Simulation summary

| compound | symmetry | theory | result |
|---|---|---|---|
| CuLaO3 | Pbcm, No. 57 | r2SCAN | rms displacement at 298 K (La, a) 0.068 Å; rms displacement at 298 K (La, b) 0.070 Å; rms displacement at 298 K (La, c) 0.065 Å; rms displacement at 298 K (Cu, a) 0.078 Å; rms displacement at 298 K (Cu, b) 0.065 Å; rms displacement at 298 K (Cu, c) 0.059 Å |
| FeH2O7P2 | C2/c, No. 15 | r2SCAN+U | rms displacement at 298 K (Fe, a) 0.085 Å; rms displacement at 298 K (Fe, b) 0.079 Å; rms displacement at 298 K (Fe, c) 0.090 Å; rms displacement at 298 K (H, a) 0.158 Å; rms displacement at 298 K (H, b) 0.130 Å; rms displacement at 298 K (H, c) 0.151 Å |